First-principles data

compound	symmetry	case	method	volume [Å³/atom]
Mn2IrN	P-6m2	-	PBEsol	9.9
molybdenum(IV) bromide	C2/m	+1.6% axial strain in the [001] direction	r2SCAN+rVV10	27.3